Within PET-OMAD-S (machine-learned potential), Sc3HgGa2 (space group P4/mmm, No. 123) is found to have a stiffness matrix element C44 of 65.09 GPa, a Voigt-Reuss-Hill Poisson ratio ν_VRH of 0.320, a polycrystalline longitudinal elastic wave velocity v_l of 4.253 km s⁻¹, a polycrystalline transverse sound velocity of 2.186 km s⁻¹ and a Θ_D (elastic) of 273.0 K.
Within MACE-MPA-0 (machine-learned potential), Ti3RuAl2 (space group P4/mmm, No. 123) is found to have a stiffness matrix element C44 of 71.43 GPa, a Voigt-Reuss-Hill Poisson ratio ν_VRH of 0.317, a polycrystalline longitudinal elastic wave velocity v_l of 5.922 km s⁻¹, a polycrystalline transverse sound velocity of 3.066 km s⁻¹ and a Θ_D (elastic) of 406.6 K.
Within MACE-MPA-0 (machine-learned potential), TaMnRh2 (space group P4/mmm, No. 123) is found to have a stiffness matrix element C44 of 118.7 GPa, a Voigt-Reuss-Hill Poisson ratio ν_VRH of 0.302, a polycrystalline longitudinal elastic wave velocity v_l of 5.283 km s⁻¹, a polycrystalline transverse sound velocity of 2.811 km s⁻¹ and a Θ_D (elastic) of 381.3 K.
Within PET-OMat-S (machine-learned potential), ScNb2Zn (space group P4/mmm, No. 123) (remark: doubtful: the cell is unstable against strain in DFT) is found to have a stiffness matrix element C44 of 59.94 GPa and a Voigt-Reuss-Hill Poisson ratio ν_VRH of 0.364.
MgGa2SnAs4 (space group I-42m, No. 121) was studied in PBE0, where its stiffness matrix element C44 equals 43.62 GPa, its Voigt-Reuss-Hill Poisson ratio ν_VRH equals 0.270, its polycrystalline longitudinal elastic wave velocity v_l equals 4.744 km s⁻¹, its polycrystalline transverse sound velocity equals 2.662 km s⁻¹ and its Θ_D (elastic) equals 301.1 K.
Within PET-OMat-S (machine-learned potential), TaWMoN3 (space group R3, No. 146) is found to have a stiffness matrix element C44 of 150.9 GPa, a Voigt-Reuss-Hill Poisson ratio ν_VRH of 0.289, a polycrystalline longitudinal elastic wave velocity v_l of 6.691 km s⁻¹, a polycrystalline transverse sound velocity of 3.646 km s⁻¹ and a Θ_D (elastic) of 552.9 K.
Zn2MnI6 (space group P-31m, No. 162) was studied in rVV10, where its stiffness matrix element C44 equals 5.61 GPa, its maximum spin magnetic moment on a single atom equals 4.483 μB and its Voigt-Reuss-Hill Poisson ratio ν_VRH equals 0.316.
Within PET-MAD-S 1.6 (machine-learned potential), Ti2Ru3Sb2 (space group R3m, No. 160) is found to have a stiffness matrix element C44 of 78.79 GPa, a Voigt-Reuss-Hill Poisson ratio ν_VRH of 0.293, a polycrystalline longitudinal elastic wave velocity v_l of 5.556 km s⁻¹, a polycrystalline transverse sound velocity of 3.008 km s⁻¹ and a Θ_D (elastic) of 390.6 K.
Within PET-OMat-S (machine-learned potential), VNb2Mn3 (space group P4/mmm, No. 123) is found to have a stiffness matrix element C44 of 66.46 GPa, a Voigt-Reuss-Hill Poisson ratio ν_VRH of 0.313, a polycrystalline longitudinal elastic wave velocity v_l of 6.327 km s⁻¹, a polycrystalline transverse sound velocity of 3.301 km s⁻¹ and a Θ_D (elastic) of 460.1 K.
NaLaVO4 (space group P4/nmm) was studied in PET-OMat-S (machine-learned potential) (remark: not the ground state), where its stiffness matrix element C44 equals 44.82 GPa, its Voigt-Reuss-Hill Poisson ratio ν_VRH equals 0.317, its polycrystalline longitudinal elastic wave velocity v_l equals 5.834 km s⁻¹, its polycrystalline transverse sound velocity equals 3.019 km s⁻¹ and its Θ_D (elastic) equals 424.4 K.
Ta5MoN6 (space group P-6, No. 174) was studied in PBEsol, where its stiffness matrix element C44 equals 179.7 GPa, its Voigt-Reuss-Hill Poisson ratio ν_VRH equals 0.281, its polycrystalline longitudinal elastic wave velocity v_l equals 6.363 km s⁻¹, its polycrystalline transverse sound velocity equals 3.510 km s⁻¹ and its Θ_D (elastic) equals 521.8 K.
In6PAs4Sb (space group P3m1) was studied in PET-OMat-S (machine-learned potential), where its stiffness matrix element C44 equals 18.38 GPa, its Voigt-Reuss-Hill Poisson ratio ν_VRH equals 0.293, its H_V (empirical estimate) equals 3.355 GPa, its polycrystalline longitudinal elastic wave velocity v_l equals 3.809 km s⁻¹, its polycrystalline transverse sound velocity equals 2.063 km s⁻¹ and its Θ_D (elastic) equals 219.9 K.
Within MACE-MPA-0 (machine-learned potential), CaScCu2Si2 (space group P-3m1, No. 164) is found to have a stiffness matrix element C44 of 36.54 GPa, a Voigt-Reuss-Hill Poisson ratio ν_VRH of 0.210, a polycrystalline longitudinal elastic wave velocity v_l of 5.489 km s⁻¹, a polycrystalline transverse sound velocity of 3.326 km s⁻¹ and a Θ_D (elastic) of 418.0 K.
Hg2Zn3S5 (space group R3m, No. 160) was studied in PET-MAD-S 1.6 (machine-learned potential), where its stiffness matrix element C44 equals 18.78 GPa, its Voigt-Reuss-Hill Poisson ratio ν_VRH equals 0.346, its polycrystalline longitudinal elastic wave velocity v_l equals 4.091 km s⁻¹, its polycrystalline transverse sound velocity equals 1.986 km s⁻¹ and its Θ_D (elastic) equals 237.1 K.
Within PET-OMAD-S (machine-learned potential), Mg4Ag3In (space group P4/mmm, No. 123) is found to have a stiffness matrix element C44 of 46.26 GPa, a Voigt-Reuss-Hill Poisson ratio ν_VRH of 0.354, a polycrystalline longitudinal elastic wave velocity v_l of 3.819 km s⁻¹, a polycrystalline transverse sound velocity of 1.815 km s⁻¹ and a Θ_D (elastic) of 229.1 K.
YAlSi2 (space group P-3m1, No. 164) was studied in PBEsol, where its stiffness matrix element C44 equals 56.12 GPa, its Voigt-Reuss-Hill Poisson ratio ν_VRH equals 0.289, its polycrystalline longitudinal elastic wave velocity v_l equals 6.206 km s⁻¹, its polycrystalline transverse sound velocity equals 3.382 km s⁻¹ and its Θ_D (elastic) equals 419.6 K.
chalcopyrite AgAlSe2 was studied in PBEsol, where its stiffness matrix element C44 equals 23.06 GPa, its Voigt-Reuss-Hill Poisson ratio ν_VRH equals 0.366, its polycrystalline longitudinal elastic wave velocity v_l equals 4.139 km s⁻¹, its polycrystalline transverse sound velocity equals 1.903 km s⁻¹ and its Θ_D (elastic) equals 221.0 K.
Within MACE-MPA-0 (machine-learned potential), Au2AgGa (space group R-3m) is found to have a stiffness matrix element C44 of 23.90 GPa, a Voigt-Reuss-Hill Poisson ratio ν_VRH of 0.436, a polycrystalline longitudinal elastic wave velocity v_l of 2.775 km s⁻¹, a polycrystalline transverse sound velocity of 0.933 km s⁻¹ and a Θ_D (elastic) of 120.6 K.
Within PBEsol, In3Ga2P4Sb (space group R3m, No. 160) is found to have a stiffness matrix element C44 of 25.81 GPa, a Voigt-Reuss-Hill Poisson ratio ν_VRH of 0.285, a H_V (empirical estimate) of 4.813 GPa, a polycrystalline longitudinal elastic wave velocity v_l of 4.669 km s⁻¹, a polycrystalline transverse sound velocity of 2.558 km s⁻¹ and a Θ_D (elastic) of 290.9 K.
Ga7P2As3Sb2 (space group R3m, No. 160) was studied in GFN1-xTB (tight binding), where its stiffness matrix element C44 equals 23.68 GPa, its Voigt-Reuss-Hill Poisson ratio ν_VRH equals 0.305, its H_V (empirical estimate) equals 3.989 GPa, its polycrystalline longitudinal elastic wave velocity v_l equals 4.410 km s⁻¹, its polycrystalline transverse sound velocity equals 2.334 km s⁻¹ and its Θ_D (elastic) equals 266.0 K.
Within PET-OMat-S (machine-learned potential), V2Co (space group I4/mcm, No. 140) is found to have a stiffness matrix element C44 of 71.27 GPa, a Voigt-Reuss-Hill Poisson ratio ν_VRH of 0.353, a polycrystalline longitudinal elastic wave velocity v_l of 6.436 km s⁻¹, a polycrystalline transverse sound velocity of 3.066 km s⁻¹ and a Θ_D (elastic) of 440.4 K.
SrGa2Po4 (space group I422, No. 97) was studied in PET-MAD-S 1.6 (machine-learned potential), where its stiffness matrix element C44 equals 16.74 GPa, its Γ-point frequency of the computational cell's topmost phonon branch equals 203.9 1/cm, its Voigt-Reuss-Hill Poisson ratio ν_VRH equals 0.277, its polycrystalline longitudinal elastic wave velocity v_l equals 2.521 km s⁻¹, its polycrystalline transverse sound velocity equals 1.400 km s⁻¹ and its Θ_D (elastic) equals 141.2 K.
Within SevenNet-0 (machine-learned potential), La2AsS (space group P4/mmm) is found to have a stiffness matrix element C44 of 17.13 GPa, a Voigt-Reuss-Hill Poisson ratio ν_VRH of 0.333, a polycrystalline longitudinal elastic wave velocity v_l of 4.359 km s⁻¹, a polycrystalline transverse sound velocity of 2.183 km s⁻¹ and a Θ_D (elastic) of 241.9 K.
Within PET-OMAD-S (machine-learned potential), TiHf2CN2 (space group I4mm) is found to have a stiffness matrix element C44 of 133.3 GPa, a Voigt-Reuss-Hill Poisson ratio ν_VRH of 0.225, a polycrystalline longitudinal elastic wave velocity v_l of 6.481 km s⁻¹, a polycrystalline transverse sound velocity of 3.859 km s⁻¹ and a Θ_D (elastic) of 571.1 K.